Simulation summary

* InSbSe3 in Cmc21, #36, isolated sheet, 2 layers: rVV10 E_vac − E_CBM 5.14 eV
* caesium nickel bromide in P63/mmc, #194, (11-20) surface plane, 14.8 Å film: DFT (PBEsol) E_vac − E_CBM 4.66 eV
* ScSe2, isolated sheet: r²SCAN+D3(BJ) E_vac − E_CBM 4.40 eV
* Pt3Sn2SeS9 in Cm, sheet, 2 layers: r2SCAN meta-GGA (remark: doubtful) E_vac − E_CBM 4.88 eV
* tetragonal calcium dichloride, (101) surface plane, 6.9 Å film: HSEsol E_vac − E_CBM 2.01 eV
* In8TeS2Se5, neutral Se antisite on the S site (site 2 of 2) in a sheet, 32-atom cell: DFT (PBEsol) (remark: doubtful) E_vac − E_CBM 4.25 eV
* ZrWMoS6 in Cm, sheet, 2 layers: r²SCAN+D3(BJ) (remark: doubtful) E_vac − E_CBM 5.93 eV
* GdF3 in Pnma, (010) surface, 10.4 Å film: r2SCAN meta-GGA E_vac − E_CBM 3.24 eV